{"formula": "Si(111) with one H bonded to every outermost Si atom", "case": "etch step (*Si)3SiF + H2O(g) → (*Si)2SiF(OH) + *SiH (H2O breaking the Si-Si back bond), 1.15 nm² cell", "xc": "r²SCAN+rVV10", "remark": "this method missed its lab check on barriers", "activation energy from the adsorbed state [eV]": 1.63, "transition-state energy relative to the separated reactants [eV]": 1.43, "reverse barrier [eV]": 1.69}
{"formula": "hydroxylated α-cristobalite SiO₂(101) surface with a single-silanol density of 4.9 OH/nm²", "case": "etch step (*O)3Si(OH) + HCl(g) → (*O)3SiCl + H2O(g) (HCl replacing OH), 1.63 nm² cell", "xc": "ωB97M-V//r²SCAN+rVV10", "remark": "r2SCAN+rVV10 missed its lab check on barriers", "activation energy from the adsorbed state [eV]": 0.90, "transition-state energy relative to the separated reactants [eV]": 0.57, "reverse activation barrier relative to the adsorbed products [eV]": 0.65, "maximum energy climb along the path through desorption, from any state to a later one [eV]": 0.90}